Crystal; Space group; Functional; Result
Rh₆HfGe₄; P6̄m2; r2SCAN; D(EF) with spin-orbit interaction 0.37 per eV per atom
SnGa₃Ag₄La₂; P4̄m2; r2SCAN; D(EF) with spin-orbit interaction 0.51 per eV per atom
Ru₂HfSc; P4/mmm; r2SCAN; "D(EF) with spin-orbit interaction 0.41 per eV per atom; spin-orbit-corrected cohesive energy E_coh 6.32 eV per atom"
MnRh2Pt3; C2/c; r2SCAN; "D(EF) with spin-orbit interaction 1.05 per eV per atom; spin-orbit-corrected cohesive energy E_coh 5.14 eV per atom"